Calculated properties

Crystal & Space group & Case & Functional & Result \\
\hline
GeSe & - & sheet & HSE06 hybrid DFT & ionization energy 4.41 eV \\
MoAl5 intermetallic & P6322, No. 182 & - & PET-OMAD-S (machine-learned potential) & formation energy -0.23 eV per atom \\
CoPt2Ni3 intermetallic & Cm, No. 8 & - & DFT (PBEsol) & volume 12.2 Å³ per atom \\
Ag3SBr & R32, No. 155 & - & PET-OMAD-S (machine-learned potential) & energy relative to the R3 structure 18.17 meV/atom \\